Calculated properties

| Crystal | Space group | Case | Method | Strain energy [meV per atom] | Uniaxial stress (tension positive) [GPa] |
|---|---|---|---|---|---|
| ScSnSbTe₄ | R3m | uniaxial strain ∥ [0001]: +2%, transverse dimensions constant | r2SCAN+rVV10 | 1.865 | 0.891 |